Computed values

| Compound | Symmetry | Functional | Result |
|---|---|---|---|
| Sr2GaPaO6 | P21/c | r2SCAN meta-GGA | electron effective mass for density of states calculations 29 m_0; 300 K effective density of conduction-band states N_C 4e+21 cm^-3; E_CB2 − E_CB1 0.00 eV; effective mass of a hole (m*_h) 1.6 m_0; m_h* (DOS) 4.0 m_0; effective density of states in the valence band at 300 K 2e+20 cm^-3 |
| C20H18Fe3N4O18 | P-1 | r2SCAN+rVV10 | mean atomic volume 9 Å^3/atom |